r²SCAN+rVV10 predicts that BaYAuSe3 (P21/m) has an electron effective mass of 0.45 electron masses. Experimentally, WO3 (P21/c) has an electron mass of 0.9 m_e (298 K, approximate value). DFT (r2SCAN) gives WO3 (R-3c) an electron effective mass of 0.31 electron masses. r²SCAN+rVV10 predicts that Sn3Se2S2 (C2/m) has an electron effective mass of 0.36 electron masses. r²SCAN+rVV10 predicts that KEuHgSb (F-43m) has an electron effective mass of 0.20 electron masses. r²SCAN+rVV10 predicts that K2UNpS6 (P21/c) has an electron effective mass of 23.00 electron masses. DFT (r2SCAN) gives La4Al6O15 (C2/c) an electron effective mass of 0.63 electron masses. DFT (r2SCAN) gives P3TeO9 (Cc) an electron effective mass of 22.00 electron masses. r²SCAN+rVV10 predicts that Rb2N2Se (C2/c) has an electron effective mass of 1.50 electron masses.